DFT results

We ran r²SCAN on PbSbO2I (space group P4/mmm) and found that its E_form is -1.1 eV per atom.